Calculated properties

Compound, Case, Functional, Remark, Result
SiHOH* fragmentation step giving OH* + SiH* on an Mo(321) slab, -, harmonic transition-state theory on rev-vdW-DF2, this method missed its lab check on barriers; further bonds break past the saddle, "log₁₀ of the forward rate constant k_f (s⁻¹) at 200 °C 10.3; log₁₀ of the forward rate constant k_f (s⁻¹) at 300 °C 10.6; log₁₀ of the forward rate constant k_f (s⁻¹) at 400 °C 10.9; lg(k_rev/s⁻¹) at 300 °C, site-normalised, unit coverages 3.9"
bond scission of adsorbed BHF that gives BF* and H* on platinum (111), -, harmonic transition-state theory on rev-vdW-DF2, this method missed its lab check on barriers; the saddle is mainly another motion than the bond's breaking, "log₁₀ of the forward rate constant k_f (s⁻¹) at 200 °C 11.7; log₁₀ of the forward rate constant k_f (s⁻¹) at 300 °C 11.8; log₁₀ of the forward rate constant k_f (s⁻¹) at 400 °C 11.9; lg(k_rev/s⁻¹) at 300 °C, site-normalised, unit coverages -0.3"
the reaction RuO4* → RuO3* + O* on Ru(0001) precovered with 7.9 CO per nm², 1.02 nm² cell, harmonic transition-state theory on optB88-vdW//rev-vdW-DF2, the same calculation in rev-vdW-DF2 missed its lab check on clean surfaces' barriers; a bond is so stretched that an adsorbate may be little more than its pieces; an adsorbed state may be short-lived; it may split as it lands; a ligand has nearly left the adsorbed molecule, log₁₀ of the forward rate constant k_f (s⁻¹) at 200 °C 13.0; log₁₀ of the forward rate constant k_f (s⁻¹) at 300 °C 13.1; log₁₀ of the forward rate constant k_f (s⁻¹) at 400 °C 13.1
the reaction Al(CH3CH(CH2)CH3)2* + ScI3* → Al(CH3CH(CH2)CH3)2I* + ScI2* on Al/Sc-terminated Al3Sc(111), -, harmonic transition-state theory on rev-vdW-DF2, "this method missed its lab check on barriers; close to its periodic image, so may depend on the cell's size", "lg(k_f/s⁻¹) at 200 °C, site-normalised, unit coverages -2.2; lg(k_f/s⁻¹) at 300 °C, site-normalised, unit coverages 0.4; lg(k_f/s⁻¹) at 400 °C, site-normalised, unit coverages 2.2"
WOF4 + B → WOF3 + BF reaction with all species adsorbed on W(110), -, harmonic transition-state theory on r2SCAN+rVV10//rev-vdW-DF2, the same calculation in rev-vdW-DF2 missed its lab check on barriers, "lg(k_f/s⁻¹) at 200 °C, site-normalised, unit coverages 4.2; lg(k_f/s⁻¹) at 300 °C, site-normalised, unit coverages 5.8; lg(k_f/s⁻¹) at 400 °C, site-normalised, unit coverages 7.0; lg(k_rev/s⁻¹) at 300 °C, site-normalised, unit coverages -4.1"
reaction Cu(CF3C(O)CC(CF3)O)(hfac)* → Cu(hfac)* + CF3C(O)CC(CF3)O* on Al-terminated θ-CuAl2(001), hfac: hexafluoroacetylacetonate, harmonic transition-state theory on optB88-vdW//rev-vdW-DF2, the same calculation in rev-vdW-DF2 missed its lab check on barriers; the saddle has no imaginary mode on a rigid slab; the surface itself rearranges; further bonds break past the saddle, "log₁₀ of the forward rate constant k_f (s⁻¹) at 200 °C 5.3; log₁₀ of the forward rate constant k_f (s⁻¹) at 300 °C 6.7; log₁₀ of the forward rate constant k_f (s⁻¹) at 400 °C 7.7; lg(k_rev/s⁻¹) at 300 °C, site-normalised, unit coverages -2.0"
H loss from adsorbed MoO(NH)(OH) to give MoO2(NH)* and H* on β-Mo2N(001) with Mo/N termination, -, harmonic transition-state theory on r2SCAN+rVV10//rev-vdW-DF2, the same calculation in rev-vdW-DF2 missed its lab check on barriers; the program warned about an electronic state, "log₁₀ of the forward rate constant k_f (s⁻¹) at 200 °C 5.9; log₁₀ of the forward rate constant k_f (s⁻¹) at 300 °C 7.1; log₁₀ of the forward rate constant k_f (s⁻¹) at 400 °C 8.1; lg(k_rev/s⁻¹) at 300 °C, site-normalised, unit coverages 0.8"
the reaction MoOCl3* → MoCl3* + O* on Si-terminated hexagonal MoSi2(10-11), -, harmonic transition-state theory on RPBE//rev-vdW-DF2, the surface itself rearranges, "log₁₀ of the forward rate constant k_f (s⁻¹) at 200 °C 4.5; log₁₀ of the forward rate constant k_f (s⁻¹) at 300 °C 5.9; log₁₀ of the forward rate constant k_f (s⁻¹) at 400 °C 6.9; lg(k_rev/s⁻¹) at 300 °C, site-normalised, unit coverages 4.2; base-10 logarithm of the reactive sticking coefficient at 300 °C -2.5"
surface reaction cyclo[C(CH2CH3)CH2CH2CH2CH2](ads) → cyclo[C(CH2CH3)CH2CH2CH2CH](ads) + H(ads) on Rh(211), -, harmonic transition-state theory on RPBE//rev-vdW-DF2, -, "log₁₀ of the forward rate constant k_f (s⁻¹) at 200 °C 12.9; log₁₀ of the forward rate constant k_f (s⁻¹) at 300 °C 12.9; log₁₀ of the forward rate constant k_f (s⁻¹) at 400 °C 13.0; lg(k_rev/s⁻¹) at 300 °C, site-normalised, unit coverages 6.6"
"CH3CH(CH3)NC(CH3)NC(CH3)CH3* -> CH3CH(CH3)NC(CH3)NC(CH2)CH3* + H* on δ-Ni2Si(100) with Ni termination, in the b < a < c setting", -, harmonic transition-state theory on optB88-vdW//rev-vdW-DF2, the same calculation in rev-vdW-DF2 missed its lab check on barriers, "log₁₀ of the forward rate constant k_f (s⁻¹) at 200 °C 6.8; log₁₀ of the forward rate constant k_f (s⁻¹) at 300 °C 7.8; log₁₀ of the forward rate constant k_f (s⁻¹) at 400 °C 8.5; lg(k_rev/s⁻¹) at 300 °C, site-normalised, unit coverages 7.3; base-10 logarithm of the reactive sticking coefficient at 300 °C 0.0"
reaction Ir(hfac)(CO)2* + O* → Ir(CF3C(O)CC(CF3)O)(CO)2* + OH* on Ir(211), hfac: hexafluoroacetylacetonate, harmonic transition-state theory on RPBE//rev-vdW-DF2, -, "lg(k_f/s⁻¹) at 200 °C, site-normalised, unit coverages -7.7; lg(k_f/s⁻¹) at 300 °C, site-normalised, unit coverages -4.1; lg(k_f/s⁻¹) at 400 °C, site-normalised, unit coverages -1.5; lg(k_rev/s⁻¹) at 300 °C, site-normalised, unit coverages -3.1"
"loss of one H atom from adsorbed CH2NH to the Ni/Si-terminated NiSi(111) surface, leaving CH2N* and H*", -, harmonic transition-state theory on r2SCAN+rVV10//rev-vdW-DF2, the same calculation in rev-vdW-DF2 missed its lab check on barriers, "log₁₀ of the forward rate constant k_f (s⁻¹) at 200 °C -1.9; log₁₀ of the forward rate constant k_f (s⁻¹) at 300 °C 0.8; log₁₀ of the forward rate constant k_f (s⁻¹) at 400 °C 2.7; lg(k_rev/s⁻¹) at 300 °C, site-normalised, unit coverages -1.1; base-10 logarithm of the reactive sticking coefficient at 300 °C 0.0"
cyclopentadiene dehydrogenation (CpH* → (Cp)* + H*) on Al-terminated Al3Ta(110), -, harmonic transition-state theory on RPBE//rev-vdW-DF2, -, log₁₀ of the forward rate constant k_f (s⁻¹) at 200 °C 8.0; log₁₀ of the forward rate constant k_f (s⁻¹) at 300 °C 9.0; log₁₀ of the forward rate constant k_f (s⁻¹) at 400 °C 9.8; base-10 logarithm of the reactive sticking coefficient at 300 °C -8.2
the reaction SiH2Br* → SiHBr* + H* on Si/Ti-terminated C54-TiSi2(131) (axes a < b < c), -, harmonic transition-state theory on r2SCAN+rVV10//rev-vdW-DF2, "the same calculation in rev-vdW-DF2 missed its lab check on barriers; the barrier may be too low, as DFT didn't follow the whole path", "log₁₀ of the forward rate constant k_f (s⁻¹) at 200 °C 10.1; log₁₀ of the forward rate constant k_f (s⁻¹) at 300 °C 10.7; log₁₀ of the forward rate constant k_f (s⁻¹) at 400 °C 11.1; lg(k_rev/s⁻¹) at 300 °C, site-normalised, unit coverages 7.2"
CH3CH(a) → CH2CH(a) + H(a) on the (110) face of CsCl-prototype RuSi terminated by both Ru and Si, -, harmonic transition-state theory on rev-vdW-DF2, this method missed its lab check on barriers, "log₁₀ of the forward rate constant k_f (s⁻¹) at 200 °C 9.6; log₁₀ of the forward rate constant k_f (s⁻¹) at 300 °C 10.1; log₁₀ of the forward rate constant k_f (s⁻¹) at 400 °C 10.5; lg(k_rev/s⁻¹) at 300 °C, site-normalised, unit coverages 8.0"
conversion of Ta(NH2)F2* to Ta(HF)(NH)F* on N-terminated ε-TaN(10-11), -, harmonic transition-state theory on RPBE//rev-vdW-DF2, -, "log₁₀ of the forward rate constant k_f (s⁻¹) at 200 °C -6.4; log₁₀ of the forward rate constant k_f (s⁻¹) at 300 °C -2.9; log₁₀ of the forward rate constant k_f (s⁻¹) at 400 °C -0.4; 300 °C reverse rate constant, log10(k/s⁻¹) 9.1"
"loss of one H atom from adsorbed NH2N to the N/Ti-terminated TiN(100) surface, leaving NHN* and H*", -, harmonic transition-state theory on rev-vdW-DF2, this method missed its lab check on barriers, "log₁₀ of the forward rate constant k_f (s⁻¹) at 200 °C 4.0; log₁₀ of the forward rate constant k_f (s⁻¹) at 300 °C 5.5; log₁₀ of the forward rate constant k_f (s⁻¹) at 400 °C 6.6; lg(k_rev/s⁻¹) at 300 °C, site-normalised, unit coverages 6.2"
"loss of one F atom from adsorbed AlH(CH3)2F to the Al/Ir-terminated IrAl(110) surface, leaving AlH(CH3)2* and F*", -, harmonic transition-state theory on rev-vdW-DF2, this method missed its lab check on barriers; a bond is so stretched that an adsorbate may be little more than its pieces, "log₁₀ of the forward rate constant k_f (s⁻¹) at 200 °C 2.0; log₁₀ of the forward rate constant k_f (s⁻¹) at 300 °C 4.1; log₁₀ of the forward rate constant k_f (s⁻¹) at 400 °C 5.6; lg(k_rev/s⁻¹) at 300 °C, site-normalised, unit coverages 10.2"
the reaction SiBrI2* → SiI2* + Br* on Si-terminated TaSi2(10-12), -, harmonic transition-state theory on optB88-vdW//rev-vdW-DF2, the same calculation in rev-vdW-DF2 missed its lab check on barriers, "log₁₀ of the forward rate constant k_f (s⁻¹) at 200 °C 9.8; log₁₀ of the forward rate constant k_f (s⁻¹) at 300 °C 10.3; log₁₀ of the forward rate constant k_f (s⁻¹) at 400 °C 10.6; lg(k_rev/s⁻¹) at 300 °C, site-normalised, unit coverages 8.5"
"CHCCCH_ads → 2 CHC_ads on IrSi(011) (Si-term., b < a < c)", -, harmonic transition-state theory on RPBE//rev-vdW-DF2, "the barrier may be too low, as DFT didn't follow the whole path", "log₁₀ of the forward rate constant k_f (s⁻¹) at 200 °C -3.7; log₁₀ of the forward rate constant k_f (s⁻¹) at 300 °C -0.7; log₁₀ of the forward rate constant k_f (s⁻¹) at 400 °C 1.5; lg(k_rev/s⁻¹) at 300 °C, site-normalised, unit coverages 5.0; base-10 logarithm of the reactive sticking coefficient at 300 °C -2.1"
CH3CH(CH2)CH3 ligand loss from adsorbed Al(CH3CH(CH2)CH3)(acac) giving surface-bound Al(acac) and CH3CH(CH2)CH3 species on NiAl(110) (Al/Ni-terminated), acac: acetylacetonate, harmonic transition-state theory on rev-vdW-DF2, this method missed its lab check on barriers, "log₁₀ of the forward rate constant k_f (s⁻¹) at 200 °C 2.7; log₁₀ of the forward rate constant k_f (s⁻¹) at 300 °C 4.5; log₁₀ of the forward rate constant k_f (s⁻¹) at 400 °C 5.7; lg(k_rev/s⁻¹) at 300 °C, site-normalised, unit coverages 10.2"
reaction C6H6* → cyclo[CCHCHCHCHCH]* + H* on Al-terminated Al3Ti(110), -, harmonic transition-state theory on rev-vdW-DF2, this method missed its lab check on barriers, "log₁₀ of the forward rate constant k_f (s⁻¹) at 200 °C -0.9; log₁₀ of the forward rate constant k_f (s⁻¹) at 300 °C 1.4; log₁₀ of the forward rate constant k_f (s⁻¹) at 400 °C 3.1; lg(k_rev/s⁻¹) at 300 °C, site-normalised, unit coverages 5.0; base-10 logarithm of the reactive sticking coefficient at 300 °C -9.6"
reaction CH3CH2CH2C* → CH3CH2CHC* + H* on Si-terminated ZrSi2(021) (axes c < a < b), -, harmonic transition-state theory on RPBE//rev-vdW-DF2, -, "log₁₀ of the forward rate constant k_f (s⁻¹) at 200 °C 3.1; log₁₀ of the forward rate constant k_f (s⁻¹) at 300 °C 4.7; log₁₀ of the forward rate constant k_f (s⁻¹) at 400 °C 5.9; lg(k_rev/s⁻¹) at 300 °C, site-normalised, unit coverages 6.9"
reaction Si(CH3)(OC(CH3)(CHC(CH3)(O)))* → acac* + SiCH3* on Cu(111), acac: acetylacetonate, harmonic transition-state theory on optB88-vdW//rev-vdW-DF2, the same calculation in rev-vdW-DF2 missed its lab check on barriers, "log₁₀ of the forward rate constant k_f (s⁻¹) at 200 °C 4.6; log₁₀ of the forward rate constant k_f (s⁻¹) at 300 °C 6.0; log₁₀ of the forward rate constant k_f (s⁻¹) at 400 °C 6.9; lg(k_rev/s⁻¹) at 300 °C, site-normalised, unit coverages 10.6"
reaction (Cp)* → CHCHCHCHCH* on Si-terminated NbSi2(10-12), -, harmonic transition-state theory on optB88-vdW//rev-vdW-DF2, the same calculation in rev-vdW-DF2 missed its lab check on barriers, "log₁₀ of the forward rate constant k_f (s⁻¹) at 200 °C -0.9; log₁₀ of the forward rate constant k_f (s⁻¹) at 300 °C 1.5; log₁₀ of the forward rate constant k_f (s⁻¹) at 400 °C 3.1; 300 °C reverse rate constant, log10(k/s⁻¹) -0.5"